Crystal & Symmetry & Functional & Result \\
\hline
SrZn$_{5}$ & Pnma & r2SCAN meta-GGA & strontium electric field gradient (V$_{zz}$) 3.56 ×10²¹ V/m²; Sr-site field-gradient asymmetry parameter 0.20; modulus of the strontium nuclear quadrupole coupling e²Qq/h 26.2 MHz; highest nuclear quadrupole resonance frequency of strontium 4.36 MHz \\
AgBrF$_{5}$ & P$\bar{1}$ & r²SCAN+rVV10 & bromine electric field gradient (V$_{zz}$) -158 ×10²¹ V/m²; Br-site field-gradient asymmetry parameter 0.02; modulus of the bromine nuclear quadrupole coupling e²Qq/h 1181 MHz; highest nuclear quadrupole resonance frequency of bromine 590 MHz \\
YMnCo$_{4}$ & F$\bar{4}$3m & r2SCAN meta-GGA & yttrium electric field gradient (V$_{zz}$) 0.00 ×10²¹ V/m²; manganese electric field gradient (V$_{zz}$) 0.00 ×10²¹ V/m²; cobalt electric field gradient (V$_{zz}$) -2.53 ×10²¹ V/m²; Co-site field-gradient asymmetry parameter 0.00; modulus of the cobalt nuclear quadrupole coupling e²Qq/h 25.7 MHz; highest nuclear quadrupole resonance frequency of cobalt 5.50 MHz \\
BaNi$_{2}$Zn & Pmma & r2SCAN meta-GGA & barium electric field gradient (V$_{zz}$) -1.84 ×10²¹ V/m²; Ba-site field-gradient asymmetry parameter 0.86; modulus of the barium nuclear quadrupole coupling e²Qq/h 10.5 MHz; highest nuclear quadrupole resonance frequency of barium 5.88 MHz; zinc electric field gradient (V$_{zz}$) -6.08 ×10²¹ V/m²; Zn-site field-gradient asymmetry parameter 0.77 \\
C$_{4}$H$_{7}$N$_{3}$O$_{5}$S & Cc & r²SCAN+rVV10 & sulfur electric field gradient (V$_{zz}$) 4.70 ×10²¹ V/m²; S-site field-gradient asymmetry parameter 0.13; modulus of the sulfur nuclear quadrupole coupling e²Qq/h 7.88 MHz; highest nuclear quadrupole resonance frequency of sulfur 3.95 MHz \\
Nb$_{2}$S & P4/nmm & r²SCAN+rVV10 & sulfur electric field gradient (V$_{zz}$) 1.13 ×10²¹ V/m²; S-site field-gradient asymmetry parameter 0.00; modulus of the sulfur nuclear quadrupole coupling e²Qq/h 1.89 MHz; highest nuclear quadrupole resonance frequency of sulfur 0.944 MHz \\
(NH$_{4}$)$_{2}$Pd(C$_{2}$O$_{4}$)$_{2}$·2H$_{2}$O & P2$_{1}$/c & r²SCAN+rVV10 & nitrogen electric field gradient (V$_{zz}$) -0.41 ×10²¹ V/m²; N-site field-gradient asymmetry parameter 0.19; modulus of the nitrogen nuclear quadrupole coupling e²Qq/h 0.202 MHz; highest nuclear quadrupole resonance frequency of nitrogen 0.162 MHz \\
K$_{3}$TlBr$_{6}$ & P2$_{1}$/c & r²SCAN+rVV10 & thallium electric field gradient (V$_{zz}$) 4.42 ×10²¹ V/m²; Tl-site field-gradient asymmetry parameter 0.42 \\